Simulation summary

Q: What does PBE give for Tl3AsSe2S (Cm) (remark: doubtful: it includes the strain energy of another functional's geometry)?
A: The mixing energy relative to Tl3AsSe3 and Tl3AsS3 in the R3m structure is 1.158 meV per atom.